DFT results

Calculations on an O atom (bonded to 2 In and 1 Ga; to 2 In and 2 Ga without the defect; 2.91 Å from the defect) at interstitial H (charge -1; as a hydroxyl; nearest metals In at 2.6 Å, Ga at 2.7 Å, In at 2.8 Å, In at 2.9 Å and In at 2.9 Å) in amorphous multicomponent oxide with In, Ga and Zn cations in a mole ratio of 2:2:1 with HSE06 on r2SCAN geometries (remark: such values missed their lab check; a learned potential made the glass; the structure isn't a minimum in HSE06; metals trap two of the electrons, and in HSE06 such forms are almost never as stable as charge +1; includes a lasting rearrangement of the glass; the sign means little, as η is near 1) yield a C_Q(¹⁷O) of 5.37 MHz.